r²SCAN predicts that LaPS [Pnma] (at 600 K) has a median mean free path (MFP) of heat-conducting phonons of 13 nm, a thermal-conductivity-weighted median phonon group velocity of 2.7 km/s and a median relaxation time τ of the heat carriers of 5.0 ps.
r²SCAN predicts that NASICON-type CsHf$_{2}$(PO$_{4}$)$_{3}$ (at 600 K) has a median mean free path (MFP) of heat-conducting phonons of 5.4 nm, a thermal-conductivity-weighted median phonon group velocity of 2.6 km/s and a median relaxation time τ of the heat carriers of 2.6 ps.
r2SCAN+rVV10 predicts that Ga$_{2}$Te$_{3}$ (gallium sesquitelluride) [No. 9] (at 300 K) has a median mean free path (MFP) of heat-conducting phonons of 67 nm, a thermal-conductivity-weighted median phonon group velocity of 1.7 km/s and a median relaxation time τ of the heat carriers of 37 ps.
r²SCAN predicts that AlSbO$_{4}$ (aluminium antimonate) [No. 109] (at 600 K) has a median mean free path (MFP) of heat-conducting phonons of 31 nm, a thermal-conductivity-weighted median phonon group velocity of 4.0 km/s and a median relaxation time τ of the heat carriers of 6.5 ps.
r²SCAN predicts that Sr$_{3}$BCNCl$_{2}$ [No. 62] (at 300 K) has a median mean free path (MFP) of heat-conducting phonons of 7.4 nm, a thermal-conductivity-weighted median phonon group velocity of 2.0 km/s and a median relaxation time τ of the heat carriers of 3.9 ps.
r²SCAN predicts that half-Heusler ZrCoBi (at 600 K) has a median mean free path (MFP) of heat-conducting phonons of 28 nm, a thermal-conductivity-weighted median phonon group velocity of 2.4 km/s and a median relaxation time τ of the heat carriers of 11 ps.
r2SCAN+rVV10 predicts that PtSe$_{4}$ [No. 14] (at 600 K) has a median mean free path (MFP) of heat-conducting phonons of 29 nm, a thermal-conductivity-weighted median phonon group velocity of 2.0 km/s and a median relaxation time τ of the heat carriers of 12 ps.
r²SCAN gives YAG (Y3Al5O12) [Ia-3d] (at 600 K) a median mean free path (MFP) of heat-conducting phonons of 71 nm, a thermal-conductivity-weighted median phonon group velocity of 4.7 km/s and a median relaxation time τ of the heat carriers of 11 ps.
r²SCAN gives MgZnPtO4 [Imma] (at 300 K) a median mean free path (MFP) of heat-conducting phonons of 200 nm, a thermal-conductivity-weighted median phonon group velocity of 3.1 km/s and a median relaxation time τ of the heat carriers of 54 ps.
r²SCAN gives CrVO4-type InPO4 [Cmcm] (at 300 K) a median mean free path (MFP) of heat-conducting phonons of 53 nm, a thermal-conductivity-weighted median phonon group velocity of 3.2 km/s and a median relaxation time τ of the heat carriers of 16 ps.
r2SCAN+rVV10 gives ordered In$_{0.875}$Ga$_{0.125}$P [No. 216] (at 600 K) a median mean free path (MFP) of heat-conducting phonons of 180 nm, a thermal-conductivity-weighted median phonon group velocity of 2.3 km/s and a median relaxation time τ of the heat carriers of 70 ps.
r²SCAN gives BaSr$_{2}$Si$_{3}$O$_{9}$ [No. 2] (at 600 K) a median mean free path (MFP) of heat-conducting phonons of 4.3 nm, a thermal-conductivity-weighted median phonon group velocity of 2.4 km/s and a median relaxation time τ of the heat carriers of 1.8 ps.
r²SCAN predicts that LiUO$_{2}$(BO$_{3}$) [No. 14] (at 300 K) has a median mean free path (MFP) of heat-conducting phonons of 34 nm, a thermal-conductivity-weighted median phonon group velocity of 2.2 km/s and a median relaxation time τ of the heat carriers of 11 ps.
r2SCAN+rVV10 predicts that CuIn$_{5}$Se$_{4}$S$_{4}$ [No. 111] (at 600 K) has a median mean free path (MFP) of heat-conducting phonons of 26 nm, a thermal-conductivity-weighted median phonon group velocity of 1.8 km/s and a median relaxation time τ of the heat carriers of 15 ps.
r²SCAN gives Y6RuO12 [R-3] (at 600 K) a median mean free path (MFP) of heat-conducting phonons of 13 nm, a thermal-conductivity-weighted median phonon group velocity of 3.4 km/s and a median relaxation time τ of the heat carriers of 3.3 ps.
r2SCAN+rVV10 predicts that KAlTe$_{2}$ [No. 140] (at 600 K) has a median mean free path (MFP) of heat-conducting phonons of 6.4 nm, a thermal-conductivity-weighted median phonon group velocity of 1.8 km/s and a median relaxation time τ of the heat carriers of 4.0 ps.